Calculated properties

La6Co2Ru (C2/m)
functional: r2SCAN meta-GGA
field gradient Vzz (Co): -9.10 ×10²¹ V/m²
field gradient's asymmetry (Co): 0.34
quadrupole coupling size (Co): 92.4 MHz
highest NQR line (Co): 19.6 MHz
field gradient Vzz (Ru): -4.60 ×10²¹ V/m²
field gradient's asymmetry (Ru): 0.28

VNiSi (P21/m)
functional: r2SCAN meta-GGA
formation energy: -0.60 eV/atom

YPtAu2 (I-4m2)
functional: r2SCAN meta-GGA
states at Fermi level with spin-orbit coupling: 0.30 per eV per atom

Hg2Tl2Se (R-3m)
functional: r²SCAN+rVV10
volume: 28.3 Å³/atom

Y2Ir12P7 (P-3), 193Ir Mössbauer spectrum
functional: r2SCAN meta-GGA
mean isomer shift against Ir metal: -0.85 mm/s

TlSbO2 (C2/c)
functional: r²SCAN+rVV10
field gradient Vzz (Tl): 11.8 ×10²¹ V/m²
field gradient's asymmetry (Tl): 0.46
field gradient Vzz (Sb): -33.5 ×10²¹ V/m²
field gradient's asymmetry (Sb): 0.40
quadrupole coupling size (Sb): 439 MHz
highest NQR line (Sb): 128 MHz

Ba2Pt4SnSb3 (P-4m2)
functional: r2SCAN meta-GGA
electrons per atom (filled shells, Sn 5p): 2.9
band centre from the Fermi level (filled shells, Sn 5p): -3.24 eV
electrons per atom (filled shells, Sb 5s): 1.7
band centre from the Fermi level (filled shells, Sb 5s): -9.89 eV
electrons per atom (filled shells, Sb 5p): 3.6
band centre from the Fermi level (filled shells, Sb 5p): -3.71 eV

Cs2ThIBr5 (I4mm)
functional: r²SCAN+rVV10
nearest neighbours (Th–Br): 2.83 Å
nearest neighbours (Th–I): 3.07 Å
nearest neighbours (Cs–Br): 3.96 Å